At the PBE0+SOC level, Mg2PbSeS2 [C2/m] shows an E$_{mix}$ (ref. Mg$_{2}$PbS$_{3}$ and Mg$_{2}$PbSe$_{3}$, both P$\bar{3}$m1) of 4.927 meV atom⁻¹.